DFT results

| crystal | symmetry | method | calculated maximum gap around the Fermi energy [eV] | calculated occupied-unoccupied gap [eV] |
|---|---|---|---|---|
| Ag2TeS2Se | #9 | HSE06 | 2.379 | 2.379 |